Computed values

CuInAl (F-43m) by DFT (LDA) -> electronic DOS in a window of about ±0.2 eV centered on the Fermi energy 0.332 states/eV per atom, average Fermi velocity 11.75 10⁵ m/s
PbCd4S5(010) surface (C2/m), 3.9 Å thick layer by DFT-PBEsol -> electron affinity (EA) 3.74 eV
Al2SeS (P3m1), sheet, 1 layer by HSE06@PBE -> calculated min. direct gap 3.493 eV
VAlO3 (R-3) by DFT-PBE -> electronic DOS in a window of about ±0.2 eV centered on the Fermi energy 0.516 states/eV per atom, spin polarisation near the Fermi level 100 %, largest atomic spin magnetic moment 1.814 μ_B
YLuSiGeO7 (P1) by HSE06@PBE -> calculated energy band gap 6.28 eV
Sc3Al2N5 (C2/m) by DFT (r2SCAN) (remark: doubtful) -> conduction-band effective mass 0.35 m₀
Ga4Te2SeS (Cm), sheet, 3 layers by HSE06@PBE (remark: doubtful) -> IP 5.45 eV
Ga4P2AsSb (P3m1) by DFT-PBE -> calculated E_LUMO − E_HOMO 0.000 eV
Ba2SrTiMoO8 (R3m) by DFT-PBEsol (remark: doubtful: the cell and its end members may not have kept one structure) -> enthalpy of mixing ΔH_mix from the R3m end members Ba3TiMoO8 and Sr3TiMoO8 13.89 meV/atom
3R-molybdenum disulfide (R3m), two-dimensional (2D) nanosheet, number of layers: 1 by PET-OMat-S+D3(BJ) (machine-learned potential) -> cleavage energy Ecl 0.48 J m-2
Sc2TiSiO7 (Cm) by SevenNet-0 (machine-learned potential) -> atomic volume 12.6 Å³ per atom
Ge3Si (R-3m), neutral Ge-on-Si antisite, 72-atom cell, Si-rich by SevenNet-0 (machine-learned potential) -> defect formation energy -0.01 eV